DFT results

r2SCAN run on Hf2NiIr5 [No. 123] finished: net magnetic moment μ = 0.0 μ_B/atom
r2SCAN+rVV10 run on Rb2Ag3InTe4 [No. 132] finished: shear modulus = 7 GPa, Young's modulus of elasticity = 19 GPa